ferric selenide in #36 | r²SCAN | largest atomic moment: 3.40 μB | magnetisation: 0.00 T | lead of parallel spins over the best other order: -506 meV per magnetic atom
K3TcO2F3 in #123 | r²SCAN | largest atomic moment: 1.35 μB | magnetisation: 0.00 T | lead of parallel spins over the best other order: -277 meV per magnetic atom
VB3O6 in #15 | r2SCAN+U | largest atomic moment: 1.47 μB | magnetisation: 0.00 T | lead of parallel spins over the best other order: -121 meV per magnetic atom
MgV2O5 in #63 | r2SCAN+U | largest atomic moment: 0.70 μB | magnetisation: 0.00 T | lead of parallel spins over the best other order: -3 meV per magnetic atom
Ni2MnGe in Pmma | r²SCAN | largest atomic moment: 3.65 μB | magnetisation: 1.13 T | size of the spin polarisation at Fermi level: 10 % | lead of parallel spins over the best other order: 78 meV per magnetic atom
LiFe(AsO4)(OH) in P-1 | r2SCAN+U+rVV10 | largest atomic moment: 4.06 μB | magnetisation: 0.00 T | lead of parallel spins over the best other order: -47 meV per magnetic atom
Rb3Mn2As2Cl in Cmcm | r2SCAN+rVV10 | largest atomic moment: 4.09 μB | magnetisation: 0.00 T | lead of parallel spins over the best other order: -344.6 meV per magnetic atom
YCo2 in I41/amd | r²SCAN | largest atomic moment: 1.50 μB | magnetisation: 0.50 T | size of the spin polarisation at Fermi level: 38 % | lead of parallel spins over the best other order: 26 meV per magnetic atom [experiment: YCo2 (amorphous): saturation moment per atom = 1.07 μB (approximate, moment per Co atom)]
UReB4 in #65 | r²SCAN | largest atomic moment: 1.32 μB | magnetisation: 0.00 T | size of the spin polarisation at Fermi level: 0.0 % | lead of parallel spins over the best other order: -18 meV per magnetic atom
MnCu3 in #194 | r²SCAN | largest atomic moment: 3.54 μB | magnetisation: 0.00 T | size of the spin polarisation at Fermi level: 0.0 % | lead of parallel spins over the best other order: -238 meV per magnetic atom
SmMn4Al8 in #139 | r²SCAN (remark: 4f moments left out) | largest atomic moment: 2.81 μB | magnetisation: 0.00 T | size of the spin polarisation at Fermi level: 0.0 % | lead of parallel spins over the best other order: -14 meV per magnetic atom
LiV2O4 in #74 | r2SCAN+U | largest atomic moment: 1.38 μB | magnetisation: 0.50 T